Simulation summary

When Br atom loss from gaseous PBr2 to form PBr is calculated with PBE0-D3(BJ)//ωB97X-D3(BJ) (remark: not checked against measurements), the BDE at 0 K is 2.75 eV.

When the gas-phase dissociation CHCl=CHCl → CHClCCl + H (parent molecule: (Z)-1,2-dichloroethylene) is calculated with r²SCAN-D4//ωB97X-D3(BJ) (remark: not checked against measurements), the BDE at 0 K is 4.40 eV.

We ran PBE0-D3(BJ)//ωB97X-D3(BJ) on the gas-phase dissociation IrCp(CO)(PF3) → Ir(CO)(PF3) + Cp (remark: not checked against measurements) and found that its BDE at 0 K is 4.33 eV.

When the gas-phase dissociation TeH(vinyl) → Te(vinyl) + H is calculated with ωB97M-V//ωB97X-D3(BJ) (remark: not checked against measurements), the BDE at 0 K is 2.63 eV.